Compound	Symmetry	System	Theory	Length of the most stretched In–As bond at 38.5% shear strain [Å]
InAs	#216	under (111)[1-10] shear, all other stress components relaxed	r2SCAN meta-GGA	2.743